When an Y substitutional on Ge (Y_Ge) in alpha-quartz germanium dioxide (charge +1, spin 1, about C1 symmetry, nucleus: O with 1 Ge at 1.70 Å and 1 Y at 2.01 Å, 3.03 Å from the atom with the most spin) is calculated with r2SCAN on HSE06 geometries (remark: a lower, rearranged state exists; the ground state is unsure; in a test radical the isotropic part was over 25% off the all-electron value), the a_iso(¹⁷O) is -3.19 MHz and the ¹⁷O anisotropic hfi parameter (A∥ − a)/2 is -3.69 MHz.

We ran HSE06 hybrid DFT on an Y–F defect pair (Y_Zr–F_O) in zircon (ZrSiO₄) (charge +1, spin 1/2, about C1 symmetry, nucleus: O with 1 Si at 1.66 Å and 2 Zr at 2.23 to 2.28 Å, 2.44 Å from the atom with the most spin) and found that its ¹⁷O A-tensor eigenvalue of smallest magnitude is 8.95 MHz, its intermediate-magnitude principal value of the ¹⁷O hyperfine tensor is 10.2 MHz, its principal component of A(¹⁷O) with the largest absolute value is -143 MHz and its core-polarisation term of the isotropic ¹⁷O HFCC is 43.1 MHz.

We ran HISS on interstitial Al (Alᵢ) in alpha-alumina (spin state with total moment 0 μB for defect charge +1 and 1 μB for defect charge 0, metastable form of the defect at charge +1) and found that its configuration coordinate displacement ΔQ for the +1/0 transition is 3.00 amu^½ Å and its maximum ionic displacement between the +1 and 0 charge states is 0.47 angstrom.

When a recoiling Ga atom in GaP (space group F-43m) (bonded to 4 P, 144-atom cell at 0 K, kicked along [-1 0.15 0.55], 46° from pointing at a bonded neighbour, on a line that passes 1.1 Å from the P atom 4.4 Å ahead, one trajectory after a recoil of 27.1 eV) is calculated with r2SCAN molecular dynamics, the kinetic energy of the primary knock-on atom at 58.31 fs is 1.81 eV, the kinetic energy of the primary knock-on atom at 85.65 fs is 1.61 eV, the kinetic energy of the primary knock-on atom at 130.96 fs is 1.47 eV, the kinetic energy of the primary knock-on atom at 196.35 fs is 0.49 eV, the kinetic energy of the primary knock-on atom at 293.5 fs is 0.90 eV and the kinetic energy of the primary knock-on atom at 436.8 fs is 0.03 eV.

When interstitial O near the interface of amorphous SiO2 on amorphous InGaZnO4 (model 2) (6.3 Å into the amorphous InGaZnO4 from interface 2, bonded to 1 Ga + 1 In + 1 Zn at charge +2, bonded to 1 Ga + 1 In + 1 Zn at charge -2) is calculated with HSE06 hybrid DFT (remark: one site in one model), the spin-only total magnetic moment of the supercell, charge state +1 is 1 Bohr magnetons, the nearest-neighbor distance of the O atom, to O, charge state +1 is 1.316 angstrom, the intrinsic atomic orbital (IAO) partial charge of O in charge state +1 is -0.36 e and the largest Hirshfeld atomic magnetic moment, on O, in charge state +1 is 0.57 Bohr magnetons.

We ran HSE06 on r2SCAN geometries on an O atom (bonded to 2 In and 2 Zn; 3.21 Å from the defect) at an O vacancy with one H 2.2 Å away (charge -1; as H on metal; the missing O was bonded to 1 In and 3 Zn; the metals nearest to the vacant site are Zn at 1.6 Å, In at 1.9 Å, Zn at 2.1 Å, Zn at 2.2 Å and Zn at 3.2 Å) in amorphous InZnO_x (In/Zn = 1/3) (remark: such values missed their lab check; a learned potential made the glass; the structure isn't a minimum in HSE06; it may ionize in a larger cell; metals trap two of the electrons, and in HSE06 such forms are almost never as stable as charge +1) and found that its ¹⁷O NMR quadrupolar coupling parameter C_Q is -3.14 MHz.

We ran LC-ωPBE-D3(BJ)/SMD//B3LYP-D4 on the wet-etch step in which H₂SO₄ in water breaks the Al-O bond of the Al₂O₃ cluster model Al(OH)₂(H₂O)-OAl(OH)₂(H₂O) (3 more waters included explicitly, 1 mol dm⁻³ etchant with its components already associated, metal first takes up the new ligand) (remark: this method missed its lab check; includes the metal's uptake of water; the metal may hold too few waters; forms with a further bridge, which can be much lower, were left out) and found that its Gibbs free energy of the reactant complex relative to the separated reactants at 25 °C is -85.5 kJ/mol, its Gibbs free energy difference ΔG at 25 °C of transition state 1 (Al-O formation accompanied by H transfer) with respect to the sum of the isolated reactants is -58.1 kJ/mol and its G(product complex) − G(separated reactants) at 25 °C is -88.4 kJ/mol.

We ran PBEsol ΔSCF on r2SCAN+rVV10 geometries on a Cl atom (in Cl3Zr; bonded to Zr, and to 2 Zn of the surface) of reacted ZrCl4 (split into Cl3F2Zr (with F2 from the slab, on O and Zn) and Cl (on Zn)) on fluorinated wurtzite ZnO(10-10), with 11.9 F per nm² (coverage 0.75 per nm²) (remark: not checked against measurements; the surface is metastable, as it has a lower form; other products may be lower) and found that its chemical shift ΔEb of the chlorine 2p3/2 binding energy relative to chlorine bonded to zirconium in ZrCl₄ vapour is -0.27 eV.